Calculated properties

According to r²SCAN, the 119Sn Mössbauer effect in NaPuSn2Cl8 (P-1) has a Sn isomer shift relative to CaSnO3 or SnO2 of 4.13 mm/s, a quadrupole splitting ΔEQ of Sn of 0.89 mm/s, a Sn-site Vzz of -10.7 ×10²¹ V/m² and an EFG asymmetry parameter η at the Sn site of 0.14.

According to r²SCAN, Zn6InGa12 (R-3m) has a ΔEf of 0.10 eV per atom.

According to r2SCAN+rVV10 shifted to the HSE06 gap, RbNbS6 (Cc) has a refractive index at 589 nm in a direction 12° from the a axis of 2.52, a refractive index nb at 589 nm of 2.58 and a n at 589 nm along the indicatrix axis 12° from the crystallographic c axis of 2.76.

At the r2SCAN+rVV10 level, Ca2ZrSe4 (Pbam) shows an electron mass parallel to the c-axis of 0.28 m₀, a me*[100] of 1.4 m₀ and an effective electron mass in the b direction of 9.6 m₀.

At the r²SCAN level, NbV2As3 (Pmc21) shows a mean Bader atomic volume of niobium of 14.5 Å³, a mean Bader atomic volume of vanadium of 11.0 Å³ and a mean Bader atomic volume of arsenic of 20.7 Å³.

According to HSE06, C8H5KO4 (Pca21) has a computed VBM–CBM gap of 4.68 eV.

According to r2SCAN+rVV10, K2MgSiSe4 (I-42m) has a Mg quadrupolar coupling constant CQ (absolute value) of 5.43 MHz, a highest nuclear quadrupole resonance frequency of magnesium of 1.63 MHz, a Si-site Vzz of -0.41 ×10²¹ V/m², an EFG asymmetry parameter η at the Si site of 0.00, a Se-site Vzz of 27.3 ×10²¹ V/m² and an EFG asymmetry parameter η at the Se site of 0.23.

According to r2SCAN with spin–orbit coupling, RbCaZnBr5 (C2/c) has a r2SCAN+SOC band gap of 4.31 eV.